{"formula": "orthorhombic RbNiPaSe3", "sg": "Cmcm", "xc": "r2SCAN + spin-orbit coupling", "spin splitting ΔEVB [meV]": 0.00, "α (VB spin splitting) [eV Å]": 0.00, "spin splitting of the conduction band [meV]": 0.00, "spin-splitting strength α in the conduction band [eV Å]": 0.00}